Simulation summary

monoclinic SnSi4GeC4 in Cm / r2SCAN (remark: doubtful: it includes the strain energy of another functional's geometry) / energy of mixing from SnSi4Ge5 and SnSi4C5 in the Cm structure: 212.3 meV/atom